Simulation summary

Crystal & Case & Functional & Mean anion shift relative to the cation sublattice [Å] & Mean effective charge of an anion over its switching displacement [e] \\
\hline
polar Pca2₁ HfO$_2$ with cation-site fractions of 12.5% Ga and 12.5% Nb & stress-free, one quasi-random Hf24Ga4Nb4O64 cell, uniform polarization reversal with oxygen crossing the cation planes, through Pbcm & r2SCAN+rVV10 & 0.795 & -2.03 \\